DFT results

MnFeCoPd (P4mm), neutral cobalt vacancy, simulation box of 32 atoms | GGA-PBEsol | mean radial displacement of the defect's first coordination shell (positive outward) -0.030 angstrom | maximum change in position of a host atom 0.119 angstrom
Ag8CuIn3 (P3m1), neutral Ag-on-Cu antisite, 48-atom cell | r²SCAN | mean radial displacement of the defect's first coordination shell (positive outward) 0.040 angstrom